DFT results

LiBiSe<sub>2</sub> in I4<sub>1</sub>/amd by HSE06 -> calculated band gap 0.8 eV
K<sub>2</sub>Nb<sub>2</sub>Si<sub>3</sub>O<sub>12</sub> in P2<sub>1</sub>3 by PBEsol -> calculated band gap 3.5 eV
HgTaF<sub>6</sub> in C2/m by an optimally tuned hybrid with spin-orbit coupling -> calculated band gap 7.5 eV
Cs2NaGaF6 in Fm-3m by HSE06 -> calculated band gap 8.5 eV
Li<sub>7</sub>MgB<sub>7</sub> in P-6m2 by r²SCAN -> calculated band gap 0.0 eV
AlSeCl in Pnma by r2SCAN+rVV10 -> calculated band gap 4.0 eV
CsLiCl<sub>2</sub> in P4/nmm by DD-r2SCANH with spin-orbit coupling -> calculated band gap 8.7 eV
SrGe2S5 in Fd-3m by HSE06 -> calculated band gap 3.3 eV
B1 BaSe by HSE06 -> calculated band gap 2.8 eV [measured: band gap = 3.42 eV (NaCl type, single crystal, 2 K, indirect, X conduction band to Γ valence band)]
La<sub>4</sub>O<sub>4</sub>SeS in P-3m1, start: r²SCAN by GW (G0W0@r2SCAN) -> calculated band gap 4.0 eV
Ca<sub>2</sub>ThSn<sub>2</sub>As<sub>4</sub> in P-3m1 by HSE06 -> calculated band gap 0.0 eV
Ba<sub>2</sub>AsCl in R-3m by G0W0 with spin-orbit coupling -> calculated band gap 2.2 eV
CsCo2TaSe6 in P-31m by HSE06 -> calculated band gap 0.9 eV
NaLaW<sub>2</sub>O<sub>8</sub> in I-4 by HSE06 -> calculated band gap 5.7 eV [measured: NaLaW2O8 (I41/a): optical gap = 4.07 eV (powder, UV absorption spectroscopy)]
ThCl<sub>3</sub> in P6<sub>3</sub>/m by HSE06 -> calculated band gap 0.0 eV
LiCaBS<sub>3</sub> in P-62c by HSE06 -> calculated band gap 4.1 eV